SrIrZn2Ga in P4/mmm, tetragonal by r²SCAN → Ir 5d orbital occupancy per atom 8.4, centre of gravity of the occupied Ir 5d states with respect to the Fermi energy -3.38 eV, Zn 3d orbital occupancy per atom 10, centre of gravity of the occupied Zn 3d states with respect to the Fermi energy -7.50 eV, Ga 4s orbital occupancy per atom 1.5, centre of gravity of the occupied Ga 4s states with respect to the Fermi energy -6.82 eV
Li3Mg5GeBi3 in R3m by r2SCAN+SOC → VB spin splitting 0.00 meV, CB spin splitting 0.00 meV
CuV3(PO4)6 in R3 by r²SCAN → bulk modulus B_0 65 GPa
YMg2P2 in P-3m1, trigonal by r²SCAN → free-carrier plasma energy without interband screening 3.94 eV, lowest bare plasma energy over all polarisations 0.77 eV, ħω of the lowest plasmon 15.52 eV, interband threshold energy E_ib 0.76 eV, solar absorptance at zero transmittance 60 %, light transmittance τ_v of a 10 nm layer 71 %